Calculations on GeO₄Sn (Cmmm) (+2.4% (100) biaxial strain, out-of-plane dimension fixed) with r2SCAN yield a direction-averaged hole mass m_h (harmonic mean) of 1.470 m0, a strain energy of 20.11 meV atom⁻¹ and a mean biaxial stress (tension positive) of 12.45 GPa.
Calculations on BeCdHgS₃ (Cm) with GLLB-SC yield a direction-averaged hole mass m_h (harmonic mean) of 0.454 m0.
With r2SCAN, we obtain for CaSnCd2O4 (Aem2) a direction-averaged hole mass m_h (harmonic mean) of 0.385 m0.
With r2SCAN, we obtain for Ba₃O₇Ti₂ (Imm2) (remark: doubtful) a direction-averaged hole mass m_h (harmonic mean) of 6.165 m0.
With r2SCAN, we obtain for HfO₈Ti₂Zr (Cm) a direction-averaged hole mass m_h (harmonic mean) of 1.808 m0.
Calculations on C₅H₃BrN₂O₂ (P1) (at a pressure of 4 GPa) with r2SCAN+D3(BJ)-ATM (remark: doubtful) yield a direction-averaged hole mass m_h (harmonic mean) of 2.024 m0.
With LDA, we obtain for AsB₃P₂ (P3m1) a direction-averaged hole mass m_h (harmonic mean) of 0.269 m0.
With r2SCAN+D3(BJ), we obtain for Ag₂AlGaSe₆Zn₂ (P1) (-1.5% axial strain in the [010] direction) a direction-averaged hole mass m_h (harmonic mean) of 0.859 m0, a strain energy of 1.026 meV atom⁻¹ and a uniaxial stress (tension positive) of -0.908 GPa.
With LDA, we obtain for C₆H₄ClNO (P2₁) (at a pressure of 0.5 GPa) (remark: doubtful) a direction-averaged hole mass m_h (harmonic mean) of 5.536 m0.
Calculations on Ge₂O₈SiSn (Cmmm) (+0.8% axial strain in the [010] direction) with r2SCAN yield a direction-averaged hole mass m_h (harmonic mean) of 1.435 m0, a strain energy of 0.726 meV atom⁻¹ and a uniaxial stress (tension positive) of 3.560 GPa.
Calculations on O₂TeY₂ (I4/mmm) ((110)-plane biaxial strain: -1%) with vdW-DF-cx yield a direction-averaged hole mass m_h (harmonic mean) of 0.414 m0, a strain energy of 2.338 meV atom⁻¹ and a mean biaxial stress (tension positive) of -1.864 GPa.
With TM, we obtain for Bi₃NbO₇ (C222₁) ((010)-plane biaxial strain: +2.4%) a direction-averaged hole mass m_h (harmonic mean) of 1.423 m0.
Calculations on AgAlGeS4 (P1) with TASK (remark: doubtful) yield a direction-averaged hole mass m_h (harmonic mean) of 1.571 m0.
With PBEsol, we obtain for La₂O₆SrTi (R-3) (in the SrLa₂SnO₆ lattice) a direction-averaged hole mass m_h (harmonic mean) of 1.631 m0, a Voigt–Reuss–Hill shear modulus of 47.48 GPa, a Young's modulus E in the Hill approximation of 116.9 GPa, an elastic constant C11 of 172.5 GPa and an elastic constant C12 of 59.18 GPa.
With r2SCAN, we obtain for Cd₃Se₄Te₄Zn₅ (R3m) a direction-averaged hole mass m_h (harmonic mean) of 0.308 m0.
Calculations on Ta2MoO8 (Cmm2) with v2-sregTM yield a direction-averaged hole mass m_h (harmonic mean) of 2.413 m0 and a median optical transition energy of 5.279 eV.
With SCAN, we obtain for Al₂OTe₂ (Imm2) a direction-averaged hole mass m_h (harmonic mean) of 1.228 m0.
With r2SCAN, we obtain for BaBiFSe₂ (P4/nmm) (+1% axial strain in the [110] direction) (remark: doubtful: two programs disagree under PBEsol) a direction-averaged hole mass m_h (harmonic mean) of 0.354 m0.
With GFN1-xTB (tight binding), we obtain for pyrite-type N₂Si (+1.2% axial strain in the [001] direction) (remark: doubtful) a direction-averaged hole mass m_h (harmonic mean) of 1.210 m0.
Calculations on AuCNO (Cmcm) (at a pressure of 8 GPa) with M06-SX (remark: doubtful) yield a direction-averaged hole mass m_h (harmonic mean) of 0.471 m0.
With r2SCAN, we obtain for CdCu₂S₂Se₂Si (C2) ([100], [010] shear strain component = +1.5%) a direction-averaged hole mass m_h (harmonic mean) of 0.457 m0, a strain energy of 0.581 meV atom⁻¹ and a shear stress of 0.600 GPa.
Calculations on AlLaO₈Ta₂ (I-4) with r2SCAN yield a direction-averaged hole mass m_h (harmonic mean) of 1.591 m0.
With r2SCAN, we obtain for Br₂Cl₄Rb₂Te (I4/mmm) a direction-averaged hole mass m_h (harmonic mean) of 1.322 m0.
Calculations on RbCl2 (I4/mmm) (-1.5% biaxial strain in the (110) plane) with BEEF-vdW yield a direction-averaged hole mass m_h (harmonic mean) of 2.135 m0.
Calculations on SrNiYTaO6 (F-43m) with PBEsol+SOC (remark: doubtful) yield a direction-averaged hole mass m_h (harmonic mean) of 0.766 m0.
Calculations on AsBiCa₂OSr₂ (I4mm) ((110)-plane biaxial strain: +3%) with PBEsol+D3(BJ) (remark: doubtful) yield a direction-averaged hole mass m_h (harmonic mean) of 0.255 m0.
Calculations on As₂O₃ (P-42₁c) with vdW-DF-cx yield a direction-averaged hole mass m_h (harmonic mean) of 2.053 m0.
Calculations on CrAlF6 (R-3) with HLE16 yield a direction-averaged hole mass m_h (harmonic mean) of 5.340 m0, a highest spin magnetic moment among all atomic sites of 3.120 μB, a MAE per atom (> 0 for easy axis) of -0.001 meV atom⁻¹, a K_u of -0.016 MJ/m³ and an atomic orbital magnetic moment (most magnetic element) of -0.039 μB.
With optB88-vdW, we obtain for C₄H₁₀Se (P2₁) a direction-averaged hole mass m_h (harmonic mean) of 4.973 m0.
With LDA, we obtain for Mo₂Se₄Te₂W (P3m1) (+3.6% axial strain in the [11-20] direction) a direction-averaged hole mass m_h (harmonic mean) of 0.657 m0.
With r2SCAN+D3(BJ), we obtain for C₅₂H₄₆O₄ (P-1) (remark: doubtful: the cell isn't fully relaxed) a direction-averaged hole mass m_h (harmonic mean) of 2.304 m0.
Calculations on Ag₃K₂LiO₈V₂ (P-4) (+2% (001) biaxial strain, out-of-plane dimension fixed) with r2SCAN yield a direction-averaged hole mass m_h (harmonic mean) of 1.699 m0, a strain energy of 4.985 meV atom⁻¹ and a mean biaxial stress (tension positive) of 2.916 GPa.